Crystal & Symmetry & Case & Method & Remark & Result & measured \\
\hline
Hf5NbN6 & R32 & neutral Nb-on-Hf antisite (site 2 of 2), 48-atom cell & r2SCAN meta-GGA & - & density of states within about 0.4 eV of the Fermi level 0.287 states/eV per atom & - \\
(110) Au₂Zr₃Hf surface & P4mm & 4.6 Å film & r2SCAN+rVV10+SOC & - & work function 4.10 eV & - \\
CoFeCuGe₂ & Pmma & Li_Cu defect, 12.5% Li & vdW-DF3-opt1 & - & density of states within about 0.4 eV of the Fermi level 0.643 states/eV per atom & - \\
(101̄1) Sn₇Ti₁₀ surface & P3̄1m & 8.7 Å film & r2SCAN meta-GGA & - & work function 3.82 eV & - \\
SnGaMg₄ & P4/mmm & - & GGA-PBEsol & - & bulk modulus 44 GPa & - \\
SrAg2GeS4 & I222 & - & GW (G0W0 from HSE06) & - & onset of strong absorption (10 per μm) 3.589 eV; reflectance at 589 nm 18.86 %; refractive index at 589 nm 2.535; extinction coefficient at 589 nm 0.011; refractive index at 193 nm 2.631; extinction coefficient at 193 nm 1.267 & - \\
TiHf₃P₄ & - & (112̄0)-oriented film, about 7 Å thick, with Sb for the outermost P & WC & - & calculated band gap 0.00 eV & - \\
(010) Co₄IrRu surface & Amm2 & 6.5 Å film & GGA-PBEsol & - & density of states within about 0.2 eV of the Fermi level 1.328 states/eV per atom; spin polarisation near the Fermi level -35.94 %; largest spin moment on one atom 1.900 μB & - \\
Pt4Pd4Bi & I4/mmm & (100) surface, 4.2 Å film & r2SCAN+SOC & doubtful: it includes the strain energy of another functional's geometry & surface energy 1.75 J/m² & - \\
AuV₆ & R3̄ & - & PET-OMAD-S (machine-learned potential) & - & lowest optical phonon at the zone centre (negative if imaginary) 81.65 cm⁻¹ & - \\
(010) Sn₂Zn₂Sr surface & P2₁/m & 6.8 Å film & v2-sregTM & doubtful & density of states within about 0.2 eV of the Fermi level 0.409 states/eV per atom & - \\
ZnGeO3 & Pnma & (001) surface, 10.0 Å film & HSE06 hybrid DFT & - & mean distance to the nearest neighbour 1.894 Å; distance between the film's outermost nuclei 9.217 Å; shortest distance between two atoms 1.772 Å & - \\
PdAgSn4 & P4/mmm & (101) surface, 7.6 Å film & GGA-PBEsol & - & surface energy 0.56 J/m² & - \\
PtLaAs & P6̄m2 & - & r2SCAN meta-GGA & - & lattice constant a 4.365 Å; lattice constant c 4.102 Å; density 10.03 g/cm³; mean distance to the nearest neighbour 2.763 Å; shortest distance between two atoms 2.520 Å & - \\
Ti₅Ge₃N & P6₃/mcm & Vac_Ti (q = 0) defect (8-fold site), 36-atom cell, from the pure elements & r2SCAN meta-GGA & - & formation energy 2.30 eV & - \\
RbLaSe2 & R-3m & (11-20) surface, 13.2 Å film & HSE06 hybrid DFT & - & surface energy 0.55 J/m² & - \\
MgAu5Cu4 & P4/mmm & (110) surface, 9.0 Å film & HSE06 hybrid DFT & doubtful: it includes the strain energy of another functional's geometry & surface energy 0.92 J/m² & - \\
MnCsTe₂ & P1̄ & - & r2SCAN meta-GGA & - & lattice constant a 3.964 Å; lattice constant b 7.373 Å; lattice constant c 10.64 Å & - \\
ZnTe (zinc telluride) & Pmmn & (010) surface plane, 19.8 Å film & HSEsol & - & ionization potential 5.62 eV & ZnTe (cubic): ionisation energy = 5.76 eV (298 K, photoelectric threshold) \\
Al₂Au₆PdNi₇ & C2 & - & r2SCAN meta-GGA & doubtful: the average over energy may be far from the value at the Fermi level itself, and can even change the other way & density of states within about 0.4 eV of the Fermi level 0.759 states/eV per atom & - \\
Au7Zn & Fm-3m & Hg substituting for Zn, 1 in 4 & r2SCAN meta-GGA & - & lattice constant a 8.219 Å; mean distance from the doped site to its 12 nearest neighbours 2.978 Å; change in volume per atom 1.188 % & - \\
SnYMg₁₄ & P6̄m2 & Vac_Mg (q = 0) defect (next to 10 Mg and 2 Y), 32-atom cell & HSE06 hybrid DFT & - & density of states within about 0.4 eV of the Fermi level 0.442 states/eV per atom & - \\
Ti₂ZrBa₃O₉ & Amm2 & F_O defect (next to 1 Ti), 1 in 18 & GGA-PBEsol & doubtful & substitution energy -0.28 eV & - \\
antifluorite Mg2Ge & Fm-3m & (110) surface, 9.0 Å film & HISS & - & ionization potential 4.14 eV & - \\
(100) Ga₄Eu surface & I4/mmm & 8.6 Å film & HSE06 hybrid DFT & - & work function 4.03 eV & - \\
Mo₆EuSe₈ & R3̄ & - & HSE06 hybrid DFT & - & largest spin moment on one atom 6.902 μB & - \\
SnTi₂Hf₂S₁₀ & - & Te_S defect (next to 1 Sn and 2 Ti) in a sheet, 1 in 30 & r2SCAN meta-GGA & - & lattice constant a 3.586 Å; lattice constant b 31.20 Å; height between the outermost atoms 3.554 Å; mean distance from the doped site to its 3 nearest neighbours 2.848 Å; change in area per atom 0.722 % & - \\
(010) Mo₃WNb₂ surface & Cmmm & 13.5 Å film & HSE06 hybrid DFT & - & work function 4.57 eV & - \\
BaMn2Bi2 & P21/m & - & GGA-PBEsol & not the ground state & volume 26.7 Å³ per atom & - \\
(100) AlHf₂ surface & I4/mcm & 13.5 Å film & BLYP & - & calculated band gap 0.00 eV & - \\
(101̄0) Ga₂Rh₂Ge surface & P3̄m1 & 3.6 Å film & r2SCAN meta-GGA & - & mean distance to the nearest neighbour 2.457 Å; distance between the film's outermost nuclei 2.465 Å; shortest distance between two atoms 2.456 Å & - \\
Pb4SSe3 & C2/m & (010) surface, 6.4 Å film & HISS & - & ionization potential 4.84 eV & - \\